{"compound": "wurtzite AlN", "system": "B_Al-B_Al pair, charge -1, spin 1/2, about C1 symmetry, nucleus: B with 3 N at 1.58 to 1.59 Å, part of the defect and with the most spin", "method": "HSE06", "remark": "this charge is never the stable one", "¹¹B quadrupolar coupling constant C_Q [MHz]": 0.20, "electric field gradient asymmetry parameter": 0.47, "N↑ − N↓ in the atom's Voronoi cell [electrons]": 0.473, "s-orbital spin population in the atom's PAW sphere [electrons]": 0.029, "p contribution to the site's PAW-sphere spin magnetisation [electrons]": 0.234}